* a-HfO2 with a surface OH coverage of 6.7 per nm², reaction [C6H6N]* + Hf(NO3)4 → NO3* + [C6H6N]Hf(NO3)3 at a full inhibitor layer of aniline (bound by aniline + OH* → C6H6N* + H2O; 4.2 per nm²), less one molecule per cell,, 1.19 nm² surface unit cell: r2SCAN+rVV10 (remark: not checked against measurements; in the adsorbed product the ligand only bridges to the surface; one patch of a glass that a learned potential made) energy of the adsorbed products relative to the separated reactants -0.70 eV